1. NiCrBa2O6 [P4/mmm]: PET-OMat-S (machine-learned potential) (remark: doubtful: it relaxed to a cell whose proportions differ from the given one's by over 8%) shear modulus (Hill average) 69.93 GPa, Young's modulus (Hill average) 171.1 GPa, elastic constant C11 204.6 GPa, elastic constant C12 61.70 GPa, elastic constant C13 64.43 GPa, elastic constant C33 146.3 GPa
2. Ti2NiCuF11 [C2/m]: DFT-r2SCAN net magnetic moment 0.13 μB/atom
3. Ga2Th [P6/mmm], +0.75% isotropic strain within the (0001) plane: DFT (LDA) density of states within about 0.2 eV of the Fermi level 0.224 states/eV per atom, mean Fermi velocity 4.426 10⁵ m/s, energy relative to the unstrained cell 1.408 meV/atom, mean in-plane stress, positive in tension 1.408 GPa
4. PtPdGe [Pm]: PET-OMAD-S (machine-learned potential) (remark: without LO-TO splitting) highest zone-center phonon frequency 249 cm-1
5. CaAl2Si2-type Mg2BaAs2 [P-3m1]: DFT-PBE bulk modulus 45 GPa
6. Ag2Na2SeTe [P4mm]: PBE+D3 lowest optical phonon at the zone centre (negative if imaginary) 53.81 cm⁻¹
7. Be2Zn3Se2Te3 [R3m]: PET-OMAD-S (machine-learned potential) shear modulus (Hill average) 28.61 GPa, Young's modulus (Hill average) 73.60 GPa, elastic constant C11 97.18 GPa, elastic constant C12 36.89 GPa, elastic constant C13 33.20 GPa, elastic constant C33 117.1 GPa
8. MoAg [Cmmm]: DFT (LDA) density of states within about 0.2 eV of the Fermi level 0.727 states/eV per atom
9. GeSi2N4 [Imma], +0.8% isotropic strain within the (001) plane: HSE06@PBE calculated smallest direct gap 3.130 eV
10. Ga6Ca [Pm-3m]: DFT-r2SCAN volume 29.2 Å³/atom
11. Al2W [Fm-3m]: WC density of states within about 0.2 eV of the Fermi level 1.161 states/eV per atom, mean Fermi velocity 3.747 10⁵ m/s
12. Na2K2OI2 [I4/mmm], +1.8% shear deformation between [100] and [001]: BLYP calculated smallest direct gap 1.573 eV
13. RbCsClI [P4mm], -1.2% isotropic strain within the (001) plane: DFT-r2SCAN (remark: doubtful) hole mass (harmonic mean over directions) 1.251 m_e
14. CuRuRhNi [F-43m]: PET-OMat-S (machine-learned potential) lowest optical phonon at the zone centre (negative if imaginary) 154.4 cm⁻¹
15. ordered W0.5Mo0.5O3 [P4mm], (001) biaxial strain, ε_∥ = -2.4%, ε_⊥ = 0: DFT-PBEsol (remark: doubtful) lowest optical phonon at the zone centre (negative if imaginary) -380.9 cm⁻¹
16. TiNbCP [R3m]: PET-OMat-S (machine-learned potential) lowest optical phonon at the zone centre (negative if imaginary) 199.8 cm⁻¹
17. Zr2SrBaO6 [Fm-3m]: DFT (LDA) calculated band gap 3.25 eV
18. carbon (C), two-dimensional (2D) nanosheet, uniaxial ε = -3% along the shortest lattice translation: GFN1-xTB (tight binding) lowest optical phonon at the zone centre (negative if imaginary) 752.5 cm⁻¹
19. Ga5AlP6 [Cm]: HSE06@PBE calculated band gap 2.29 eV
20. MoTaO4 [P2_1/c]: DFT-r2SCAN net magnetic moment 0.50 μB/atom
21. Fe2Ni2N [P4/mmm], +2.4% biaxial strain in the (001) plane: DFT-PBEsol net magnetic moment 1.25 μB/atom
22. Li7SbO6 [R3], +3.6% shear strain between [1-100] and [11-20]: DFT-PBEsol calculated band gap 3.68 eV
23. SrScGeH [P-6m2]: DFT (LDA) shear modulus (Hill average) 32.49 GPa, Young's modulus (Hill average) 82.36 GPa, Poisson's ratio (Hill average) 0.267, longitudinal speed of sound in a polycrystal 4.830 km/s, transverse speed of sound in a polycrystal 2.722 km/s, elastic Debye temperature 334.8 K
24. Pd2CoAl [P3m1], at 2.5 GPa: DFT (LDA) density of states within about 0.2 eV of the Fermi level 0.967 states/eV per atom, mean Fermi velocity 2.834 10⁵ m/s, spin polarisation near the Fermi level -44.98 %, largest spin moment on one atom 1.074 μB
25. Nb2CaBaO6 [P4/mmm], under uniaxial strain of +1.5% in the [100] direction: DFT-PBEsol volume 13.2 Å³/atom
26. GeSc2Se2Te2 [I-4m2], -2% isotropic strain within the (001) plane: PET-OMat-S (machine-learned potential) energy relative to the unstrained cell 9.839 meV/atom, mean in-plane stress, positive in tension -3.152 GPa
27. SnCd2S3 [P-3m1]: PET-OMat-S (machine-learned potential) shear modulus (Hill average) 26.34 GPa, Young's modulus (Hill average) 69.32 GPa, elastic constant C11 97.73 GPa, elastic constant C12 44.41 GPa, elastic constant C13 46.64 GPa, elastic constant C33 93.49 GPa
28. ZnBe3O3Se [Pm]: AM05 volume 10.9 Å³/atom
29. GeSiC [P3m1]: DFT-PBE density of states at the Fermi level 0.210 states/eV per atom
30. dhcp palladium: WC+SOC density of states within about 0.2 eV of the Fermi level 2.103 states/eV per atom
31. strontium dichloride (SrCl2) [Pnnm]: DFT-PBEsol (remark: without LO-TO splitting) highest zone-center phonon frequency 230 cm-1
32. Sn2CuAu2Pd3 [Pmm2]: MACE-MPA-0 (machine-learned potential) volume 17.1 Å³/atom